Calculated properties

rev-vdW-DF2 predicts that adsorbed CH$_3$F on the Al-terminated ZrAl$_3$(110) slab in the D0₂₃ structure has a shortest F–Al bond length between adsorbate and surface of 2.24 angstrom, a maximum C-H bond length within the adsorbate of 1.10 angstrom and a carbon–fluorine bond length in the adsorbate of 1.44 angstrom.
r²SCAN predicts that an O atom (bonded to 1 In and 2 Ga; 2.30 Å from the defect) at interstitial H (charge -1; as a hydroxyl; nearest metals Ga at 2.5 Å, In at 2.6 Å, In at 2.6 Å, Ga at 2.6 Å and In at 3.1 Å) in amorphous InGaZnO_x (In/Ga/Zn molar ratio 3/1/1) (remark: not checked against measurements; a learned potential made the glass; metals trap two of the electrons, and in HSE06 such forms are almost never as stable as charge +1; without the cell's charged background, about 0.2 eV higher per unit of positive charge; with the core hole its sign may differ) has an initial-state O 1s binding energy relative to the average for oxygen in the defect-free film of 0.19 eV and an initial-state O 1s core-level shift (CLS) from the same atom's binding energy in the pristine structure of 0.97 eV.
r²SCAN+rVV10 with HSE06 band edges gives O at an interstitial site (O$_{\mathrm{i}}$) in orthorhombic antimony sulfide (growth conditions chosen to minimise the dopant's formation energy, O chemical potential -1.96 eV referenced to the element) (remark: a lower state may be missing; not checked against measurements) a charge-state -2 formation energy (E$_F$ at the VB maximum) of 2.64 eV and a formation energy ΔE$_f$ with the Fermi level at the center of the bandgap of 0.82 eV.
DD-PBE0 gives As substituting for Si at the Σ3 (112)[1-10] symmetric tilt grain boundary in diamond-cubic Si (in charge state 0, with 1.45 nm² of boundary area per solute atom) (remark: not checked against measurements; a carrier is delocalized, so it depends on the cell's size; its electronic state is unsure) an E$_{seg}$ at the most favorable segregation site, relative to a substitutional site in bulk Si (negative if bound) of -0.12 eV.
CCSD(T) with a fixed core hole on r²SCAN+rVV10 geometries predicts that a C atom (bonded to H and 2 C; one of 2 alike) of gaseous pyrrole (free gas-phase molecule) has a XPS chemical shift of C 1s vs. C bonded to 4 H in CH$_4$(g) of -0.99 eV.
HSE06 ΔSCF on r²SCAN+rVV10 geometries predicts that an In atom (in C2H6In; bonded to 2 C, and to 2 O of the surface) of reacted InMe3 (split into C2H6In (on O) and CH3 (on Al)) on clean surface of Al$_2$O$_3$ in the amorphous phase (at a coverage of 0.90/nm²) (remark: not checked against measurements; one small patch, and a learned potential made the glass; other products may be lower) has a binding-energy shift ΔE$_B$ of the In 3d5/2 peak from In with 3 C neighbours in trimethylindium vapour of -0.03 eV.
r²SCAN predicts that a Zn atom (bonded to 4 O at 1.92 to 1.95 Å) in amorphous Ga-Zn-O with Ga:Zn = 5:1 (quenched sample no. 8, free of defects) (remark: such values missed their lab check; a learned potential made the glass) has a zinc-67 quadrupolar coupling C_Q of 13.3 MHz and a quadrupole asymmetry parameter η of 0.13.
PBEsol + non-self-consistent spin-orbit coupling on rescaled r²SCAN geometries predicts that a free-standing 0.89 nm thick (0001) film of Re in P63/mmc (4 atomic layers, 300 K, current along [1-100]) (remark: not checked against measurements) has a ballistic electrical conductance per unit width with a rigid -0.2 eV shift of the Fermi level of 14.3 G₀/nm, a ballistic electrical conductance per unit width with a rigid -0.1 eV shift of the Fermi level of 13.3 G₀/nm, a ballistic electrical conductance per unit width with a rigid +0.1 eV shift of the Fermi level of 12.2 G₀/nm and a ballistic electrical conductance per unit width with a rigid +0.2 eV shift of the Fermi level of 12.0 G₀/nm.
rev-vdW-DF2 gives NH$_3$ on Rh(111) with 1.9 preadsorbed MeCp ligands per nm² (lateral cell area: 1.57 nm²) a shortest N–Rh bond length between adsorbate and surface of 2.14 angstrom and a nitrogen–hydrogen bond length in the adsorbate of 1.02 angstrom.
PBEsol (partly with r²SCAN force constants) + T-matrix predicts that H on N's site in β-Si3N4 in P63/m (2c (on the threefold axis) N site, neutral, H relaxed off the site) (remark: not checked against measurements; this method makes the pure crystal's conductivity far too high; rough, as an atom is too loosely held to be harmonic) has a lowest phonon scattering resonance frequency (sharp or broad) from phase-shift analysis of 4.6 THz.
r²SCAN on r²SCAN+rVV10 geometries predicts that a surface O atom (bonded to H and Si, and to V of the adsorbate; level with the adsorbate-free surface's top heavy atom) beside the adsorbed product of the step O-VCl3* + H2O + H2O → O-VCl2(OH)* + HCl + H2O (earlier: VCl4 binds at O-H and loses Cl as HCl) on (101) surface of α-cristobalite SiO$_2$ with a single-silanol density of 4.9 nm⁻² (at a coverage of 0.61/nm²) (remark: the product may have lower forms) has an initial-state Bader charge of O (no core hole) of -1.42 e and a Bader charge on O in the core-hole state, including the charge of the hole of -1.01 e.
PBEsol on HSE06 geometries predicts that the N-N pair (N$_{\mathrm{O}}$–N$_{\mathrm{O}}$) in HfZrO$_4$ (HZO) in Pc, no. 7 (polar orthorhombic phase, Hf and Zr in alternate (001) planes, charge +3, spin 1/2, on the O site with 2 Hf and 1 Zr at a mean 2.11 Å and the O site with 2 Hf and 2 Zr at a mean 2.19 Å, about C1 symmetry, nucleus: Zr with 5 O at 1.97 to 2.20 Å and 2 N at 2.26 to 2.42 Å, 2.42 Å from the atom with the most spin) (remark: the isotropic part is numerically unsure by about 3 MHz; the isotropic part lacks core polarization) has a ⁹¹Zr Fermi contact term A$_{iso}$ of 15.2 MHz.